Task: estimate the PBE-D4 result for TON-type SiO2 with 10 CF2 bridges.
Answer: bulk modulus B (isotropic strain) 45.6 GPa, static dielectric constant 3.95 and binding energy of H2O 27.9 kJ mol⁻¹

Task: estimate the PBEsol result for Al2O3: α-Al2O3 with 1 O and 1 H added, in charge state −1, structure 88977a.
Answer: E − E_start -1.26 eV

Q: What does r2SCAN+rVV10 give for AcTe2Tl (Fm-3m, no. 225)?
A: The formation energy per atom is -1.27 eV/atom.

Task: estimate the r2SCAN+rVV10 result for NiPRh (P4/nmm, no. 129).
Answer: magnetic moment 0.00 μB per atom

Q: What does PBEsol give for SiC: 4H-SiC with 1 N added, and 1 C and 1 Si removed, in charge state −1, structure 581ffb?
A: The E − E_start is 1.76 eV.

Q: What does PBE give for the Au/GaP(110) interface with its 3-plane Si interlayer terminated by H on the Au side?
A: The n-type Schottky barrier height is 1.65 eV, the base-10 logarithm of the density of mid-gap states is 12.27 per eV and cm² and the work per unit area to separate the interface into two free surfaces is 0.140 J/m2.

Task: estimate the PBE result for a B2RuTh(100) slab (Pnma, no. 62).
Answer: surface energy σ 2.17 J/m2

Q: What does PBE give for H–Si(O)(O)–S–Si–OH dimers at −1% strain?
A: The destabilization energy from strain and crowding is 0.85 eV per dimer and the ionisation energy is 4.65 eV.